Computed values

According to r2SCAN+rVV10, MgHgSe2 (R3m) has a shortest Mg–Se bond length of 2.57 angstrom and a shortest Hg–Se bond length of 2.65 angstrom. At the r²SCAN level, Sc2Au2GeSi (Pm, no. 6) shows a shortest Au–Si bond length of 2.62 angstrom, a shortest Sc–Au bond length of 2.64 angstrom and a shortest Au–Ge bond length of 2.68 angstrom.